{"compound": "HCl adsorbed on amorphous SiO2 with 4.1 F per nm²", "system": "molecular adsorption, coverage 0.69 nm⁻²", "method": "RPA@PBEsol//r2SCAN+rVV10", "remark": "not checked against measurements; one small patch, and a learned potential made the glass; the surface is metastable, as it has a lower form", "ΔE_ads (negative means binding) [eV]": -0.19}
{"compound": "SiO_ads on rhodium (111)", "method": "r2SCAN+rVV10//rev-vdW-DF2", "remark": "the same calculation in rev-vdW-DF2 missed its lab check; the slab's lower magnetic state isn't used", "binding energy to the surface (negative if bound) [eV]": -3.39, "formation energy taking H2O(g), SiH4(g) and H2(g) as reference states [eV]": -1.64}
{"compound": "NH3 adsorbed at the bare (110) facet of In0.5Ga0.5As", "system": "molecular adsorption, coverage 0.69 nm⁻²", "method": "r2SCAN+rVV10", "remark": "this method missed its lab check; the alloy is an ordered stand-in", "ΔE_ads (negative means binding) [eV]": -1.29}
{"compound": "HI adsorbed on Ru(0001), with a quarter layer of O in hcp hollows (2×2)", "system": "coverage 0.99 per nm², intact", "method": "RPBE", "remark": "not checked against measurements; at best metastable, as a reacted form is lower in r2SCAN+rVV10", "ΔE_ads (negative means binding) [eV]": -0.26}
{"compound": "ZrCp(NMe2)3 adsorbed on bare Si(100), with buckled dimers (p(2×2))", "system": "coverage 0.85 per nm², intact", "method": "ωB97M-V//r2SCAN+rVV10", "remark": "the same calculation in r2SCAN+rVV10 missed its lab check; partly dissociated, with a bond stretched by over 18%", "ΔE_ads (negative means binding) [eV]": -4.00}
{"compound": "adsorption system of AlBr3 on hydroxylated Al2O3(0001) (α phase), 15.3 bridging OH nm^-2", "system": "molecular adsorption, coverage 0.73 nm⁻²", "method": "rev-vdW-DF2//r2SCAN+rVV10", "remark": "not checked against measurements; counts from the monomer, though the vapour can be largely dimers", "ΔE_ads (negative means binding) [eV]": -2.70}
{"compound": "H2O adsorbed on Mo(110) precovered with 2.7 CH2CHCH2 per nm²", "system": "1.12 nm² cell", "method": "RPBE//rev-vdW-DF2", "remark": "the same calculation in rev-vdW-DF2 missed its lab check on clean surfaces", "binding energy to the surface (negative if bound) [eV]": -0.08, "coverage-induced change in adsorption energy from the clean surface (positive if weaker) [eV]": 0.21}
{"compound": "Hf(NEtMe)4 adsorbed on bare monoclinic ZrO2(-111)", "system": "molecular adsorption, coverage 0.75 nm⁻²", "method": "rev-vdW-DF2//r2SCAN+rVV10", "remark": "not checked against measurements", "ΔE_ads (negative means binding) [eV]": -2.97}